Calculations on FeOs3In12 (Amm2) with TM (remark: doubtful: it includes the strain energy of another functional's geometry) yield an alloy formation enthalpy from the P42/mnm parent compounds OsIn3 and FeIn3 of 2.906 meV/atom.

Calculations on NdSeF (P4/nmm) with r²SCAN yield a largest single-site spin moment (m_max) of 2.728 μB.

Calculations on the (10-10) surface plane of Sc3Rh4Cu (R-3m) (3.8 Å thick) with HSE12 (remark: doubtful: it includes the strain energy of another functional's geometry) yield a surface energy of 2.00 J/m2.

Calculations on HfTa3Nb2N6 (P3m1) with HISS yield a N(E) within ~0.4 eV of EF of 0.132 states/eV per atom.

With HSE06, we obtain for Se substituting for Te (site 1 of 6) in TiMo3S2Te6 (P3m1) (1 of 24 replaced) (remark: doubtful: it includes the strain energy of another functional's geometry) a substitution energy of -1.00 eV.

Calculations on the (001) surface plane of Rb4OBr2 (I4/mmm) (8.5 Å thick) with WC yield an E_vac − E_VBM of 2.56 eV.

Calculations on Sc substituting for Ti in TiMnPtAl (F-43m) (1 of 8 replaced) with HSE06 (remark: doubtful) yield a cell spin magnetic moment of 0.250 μB and a largest single-site spin moment (m_max) of 0.044 μB.

With rVV10, we obtain for a slab model of the (100) surface of Rh3Sn4 (thickness ≈ 12 Å, Cu substituted for the outermost Rh) a N(E) within ~0.2 eV of EF of 0.607 states/eV per atom.